Computed values

At the r2SCAN level, Ti2PtSi2 (titanium platinum silicide) (Immm) shows a density of states within about 0.2 eV of the Fermi level of 0.649 states/eV per atom, a Drude plasma energy (mean over directions) of 3.840 eV and a resistivity times mean free path, ρλ (mean over directions) of 12.71 10⁻¹⁶ Ω m².
At the GW (G₀W₀@r²SCAN) level, Sr3AsSb (Pmmn) shows a calculated band gap of 1.67 eV.